## RbKGaF5 [Pmmm]
PET-MAD-S 1.6 (machine-learned potential) results
volume: 17.7 Å³ per atom